Calculated properties

rev-vdW-DF2 predicts that the reaction Rh(C2H4)2(acac)* → Rh(C2H4)(acac)* + C2H4* on Rh(211) precovered with 4.5 Si per nm² (1.78 nm² cell, acac: acetylacetonate) (remark: this method missed its lab check on clean surfaces' barriers) has a forward barrier E<sub>a</sub>,fwd, referenced to the adsorbed reactant of 0.76 eV and an apparent activation energy relative to the gas-phase reactant of -2.16 eV.